{"formula": "Li2GeN2", "sg": "P21/c", "xc": "r2SCAN+rVV10", "calculated density [g cm⁻³]": 3.84, "crystal binding energy relative to isolated atoms [eV per atom]": 3.96}
{"formula": "CsBaPtAu intermetallic", "sg": "F-43m, no. 216", "xc": "DFT-r2SCAN", "calculated density [g cm⁻³]": 8.70, "energy relative to the most stable decomposition products [meV per atom]": 223, "crystal binding energy relative to isolated atoms [eV per atom]": 3.38, "electronic density of states at the Fermi level N(EF) [per eV per atom]": 0.00}
{"formula": "GdPtSb (gadolinium platinum antimonide)", "sg": "P63mc, no. 186", "xc": "DFT-r2SCAN", "calculated density [g cm⁻³]": 11.46, "energy relative to the most stable decomposition products [meV per atom]": 90, "crystal binding energy relative to isolated atoms [eV per atom]": 5.29, "electronic density of states at the Fermi level N(EF) [per eV per atom]": 0.10}
{"formula": "Cs2KAcI6 (cesium potassium actinium iodide)", "sg": "R3, no. 146", "xc": "r2SCAN+rVV10", "calculated density [g cm⁻³]": 4.11, "crystal binding energy relative to isolated atoms [eV per atom]": 3.26}
{"formula": "Sc7AlC6", "sg": "R3", "xc": "r2SCAN+rVV10", "calculated density [g cm⁻³]": 3.76, "crystal binding energy relative to isolated atoms [eV per atom]": 6.27}
{"formula": "NaAs2O3Cl", "sg": "R3m, no. 160", "xc": "r2SCAN+rVV10", "calculated density [g cm⁻³]": 3.56, "energy relative to the most stable decomposition products [meV per atom]": 50, "crystal binding energy relative to isolated atoms [eV per atom]": 3.94}
{"formula": "LuAc3Te6 (lutetium actinium telluride)", "sg": "R-3c, no. 167", "xc": "r2SCAN+D4", "calculated density [g cm⁻³]": 7.65, "energy relative to the most stable decomposition products [meV per atom]": 74}
{"formula": "BaZn2As2", "sg": "P4/mmm", "xc": "r2SCAN+rVV10", "calculated density [g cm⁻³]": 5.89, "crystal binding energy relative to isolated atoms [eV per atom]": 2.97, "electronic density of states at the Fermi level N(EF) [per eV per atom]": 0.204}
{"formula": "KMnFeF6 (potassium manganese iron fluoride)", "sg": "F-43m, no. 216", "xc": "r2SCAN+rVV10", "calculated density [g cm⁻³]": 3.42, "energy relative to the most stable decomposition products [meV per atom]": -11, "crystal binding energy relative to isolated atoms [eV per atom]": 4.51}
{"formula": "NbNi2 intermetallic", "sg": "Immm, no. 71", "xc": "DFT-r2SCAN", "calculated density [g cm⁻³]": 9.08, "crystal binding energy relative to isolated atoms [eV per atom]": 5.46, "electronic density of states at the Fermi level N(EF) [per eV per atom]": 0.69}
{"formula": "ZnNiF4 (zinc nickel fluoride)", "sg": "Cmmm, no. 65", "xc": "DFT-r2SCAN", "calculated density [g cm⁻³]": 4.90, "energy relative to the most stable decomposition products [meV per atom]": 4, "crystal binding energy relative to isolated atoms [eV per atom]": 4.03}
{"formula": "La2ThMnO (lanthanum thorium manganese oxide)", "sg": "P4/mmm, no. 123", "xc": "DFT-r2SCAN", "calculated density [g cm⁻³]": 7.59, "energy relative to the most stable decomposition products [meV per atom]": 152, "crystal binding energy relative to isolated atoms [eV per atom]": 5.09, "electronic density of states at the Fermi level N(EF) [per eV per atom]": 0.82}